gas-phase oxidative-addition pathway from PtCl2(CO)2 + GeH4 to PtH(GeH3)Cl2(CO)2; ωB97X-D3(BJ); reaction entropy at 298 K and 1 bar -127.0 J/(mol K); zero-point contribution to the reaction enthalpy 6.0 kJ/mol